Computed values

| Crystal | Space group | Functional | Result |
|---|---|---|---|
| cubic rubidium calcium vanadium fluoride Rb₂CaVF₆ | Fm3̄m | r2SCAN+U | average Bader volume of Rb 24.2 Å³; average Bader volume of Ca 11.2 Å³; average Bader volume of V 10.1 Å³; average Bader volume of F 15.1 Å³ |
| cubic yttrium rhodium telluride YRhTe | F4̄3m | DFT (r2SCAN) | average Bader volume of Y 15.6 Å³; average Bader volume of Rh 22.3 Å³; average Bader volume of Te 30.9 Å³ |
| SrIrGaSn | R3m | DFT (r2SCAN) | average Bader volume of Sr 20.2 Å³; average Bader volume of Ir 28.8 Å³; average Bader volume of Ga 18.4 Å³; average Bader volume of Sn 29.0 Å³ |
| cubic sodium lithium titanium sulfide NaLi₃TiS₄ | P4̄3m | DFT (r2SCAN) | average Bader volume of Na 11.5 Å³; average Bader volume of Li 3.7 Å³; average Bader volume of Ti 9.9 Å³; average Bader volume of S 43.1 Å³ |
| monoclinic Fe-Ni-Pt compound Fe₂Ni₃Pt₂ | C2/m | DFT (r2SCAN) | average Bader volume of Fe 10.1 Å³; average Bader volume of Ni 10.8 Å³; average Bader volume of Pt 17.5 Å³ |
| tetragonal Fe-Ni-Rh compound Fe₃NiRh₁₂ | P4/mmm | DFT (r2SCAN) | average Bader volume of Fe 9.8 Å³; average Bader volume of Ni 10.3 Å³; average Bader volume of Rh 14.5 Å³ |
| hexagonal calcium platinum antimonide CaPtSb | P6̄m2 | DFT (r2SCAN) | average Bader volume of Ca 14.0 Å³; average Bader volume of Pt 29.6 Å³; average Bader volume of Sb 28.7 Å³ |
| delta-Ho₂O₇Si₂ | Pnma | DFT (r2SCAN) | average Bader volume of Ho 13.0 Å³; average Bader volume of Si 2.8 Å³; average Bader volume of O 15.2 Å³ |